## tetragonal Ti2PdPtGe2 in P-4m2, tetragonal
r2SCAN0 results
TiPtGe–TiPdGe mixing energy (F-43m endmembers as reference): 1.824 meV atom⁻¹